DFT results

With GW (G0W0 from PBE), we obtain for rock-salt KCl (Fm-3m) a computed band gap of 8.12 eV. Experimentally, it has a band gap of 8.5 eV (NaCl structure, approximate value).